Simulation summary

* ZnCdHfO4 in Amm2: WC (remark: doubtful: it includes the strain energy of another functional's geometry) energy of mixing from Zn2HfO4 and Cd2HfO4 in the Cmmm structure 35.10 meV/atom